compound & space group & theory & result \\
\hline
Mg4Au2In & R-3m & MACE-MPA-0 (machine-learned potential) & elastic stiffness constant C44 17.79 GPa; polycrystalline Poisson's ratio ν (Hill average) 0.332; aggregate compressional wave velocity VP 3.150 km s⁻¹; aggregate shear-wave velocity VS 1.581 km s⁻¹; elastic Debye temperature θD 191.9 K \\
Ti4C3Ge MAX phase & - & SevenNet-0 (machine-learned potential) & elastic stiffness constant C44 93.20 GPa; polycrystalline Poisson's ratio ν (Hill average) 0.281 \\
BaPd2Au4 & I4/mmm & PET-MAD-S 1.6 (machine-learned potential) & elastic stiffness constant C44 21.18 GPa; polycrystalline Poisson's ratio ν (Hill average) 0.383; aggregate compressional wave velocity VP 3.151 km s⁻¹; aggregate shear-wave velocity VS 1.371 km s⁻¹; elastic Debye temperature θD 170.0 K \\
CoAg & P-3m1 & EAM (force field) & elastic stiffness constant C44 40.73 GPa; polycrystalline Poisson's ratio ν (Hill average) 0.350; aggregate compressional wave velocity VP 4.583 km s⁻¹; aggregate shear-wave velocity VS 2.203 km s⁻¹; elastic Debye temperature θD 304.0 K \\
MoCrC2 & P6_3/mmc & SevenNet-0 (machine-learned potential) & elastic stiffness constant C44 111.4 GPa; polycrystalline Poisson's ratio ν (Hill average) 0.346 \\
Y2ScAlO6 & R-3 & MACE-MPA-0 (machine-learned potential) & elastic stiffness constant C44 58.97 GPa; polycrystalline Poisson's ratio ν (Hill average) 0.277; aggregate compressional wave velocity VP 7.035 km s⁻¹; aggregate shear-wave velocity VS 3.908 km s⁻¹; elastic Debye temperature θD 571.0 K \\
Ti2FePdSb2 & I-42d & MACE-MPA-0 (machine-learned potential) & elastic stiffness constant C44 47.63 GPa; highest zone-center phonon frequency of the computed cell 243.0 cm⁻¹; polycrystalline Poisson's ratio ν (Hill average) 0.340; aggregate compressional wave velocity VP 5.188 km s⁻¹; aggregate shear-wave velocity VS 2.553 km s⁻¹; elastic Debye temperature θD 326.0 K \\
La3BiSe2 & P-3m1 & SevenNet-l3i5 (machine-learned potential) & elastic stiffness constant C44 45.37 GPa; polycrystalline Poisson's ratio ν (Hill average) 0.320; aggregate compressional wave velocity VP 3.689 km s⁻¹; aggregate shear-wave velocity VS 1.900 km s⁻¹; elastic Debye temperature θD 201.6 K \\
SrPtAl2Si & I4mm & PET-OMAD-S (machine-learned potential) & elastic stiffness constant C44 52.27 GPa; polycrystalline Poisson's ratio ν (Hill average) 0.280; aggregate compressional wave velocity VP 4.784 km s⁻¹; aggregate shear-wave velocity VS 2.644 km s⁻¹; elastic Debye temperature θD 326.8 K \\
TaTiSi & P4/mbm & MACE-MPA-0 (machine-learned potential) & elastic stiffness constant C44 103.9 GPa; polycrystalline Poisson's ratio ν (Hill average) 0.272; aggregate compressional wave velocity VP 5.852 km s⁻¹; aggregate shear-wave velocity VS 3.274 km s⁻¹; elastic Debye temperature θD 432.1 K \\
BaAlSiF & P4/nmm & SevenNet-l3i5 (machine-learned potential) & elastic stiffness constant C44 20.14 GPa; polycrystalline Poisson's ratio ν (Hill average) 0.333; aggregate compressional wave velocity VP 4.314 km s⁻¹; aggregate shear-wave velocity VS 2.160 km s⁻¹; elastic Debye temperature θD 257.2 K \\
ordered Ba0.5Sr0.5ZnSi0.5Sn0.5 & P3m1 & MACE-MPA-0 (machine-learned potential) & elastic stiffness constant C44 26.21 GPa; polycrystalline Poisson's ratio ν (Hill average) 0.253; aggregate compressional wave velocity VP 3.800 km s⁻¹; aggregate shear-wave velocity VS 2.185 km s⁻¹; elastic Debye temperature θD 237.4 K \\
NaLiSeO4 & I-4 & SevenNet-0 (machine-learned potential) & elastic stiffness constant C44 13.91 GPa; polycrystalline Poisson's ratio ν (Hill average) 0.340; aggregate compressional wave velocity VP 4.175 km s⁻¹; aggregate shear-wave velocity VS 2.057 km s⁻¹; elastic Debye temperature θD 275.3 K \\
Nb2CrRu3 & R-3m & PET-OMat-S (machine-learned potential) & elastic stiffness constant C44 42.09 GPa; highest zone-center phonon frequency of the computed cell 287.8 cm⁻¹; polycrystalline Poisson's ratio ν (Hill average) 0.378; aggregate compressional wave velocity VP 5.641 km s⁻¹; aggregate shear-wave velocity VS 2.500 km s⁻¹; elastic Debye temperature θD 339.1 K \\
NbPd12Al3 & P4/mmm & SevenNet-0 (machine-learned potential) & elastic stiffness constant C44 49.77 GPa; polycrystalline Poisson's ratio ν (Hill average) 0.391 \\
ScZr2Zn3 & P4/mmm & PET-MAD-S 1.6 (machine-learned potential) & elastic stiffness constant C44 48.67 GPa; polycrystalline Poisson's ratio ν (Hill average) 0.369; aggregate compressional wave velocity VP 4.482 km s⁻¹; aggregate shear-wave velocity VS 2.044 km s⁻¹; elastic Debye temperature θD 259.8 K \\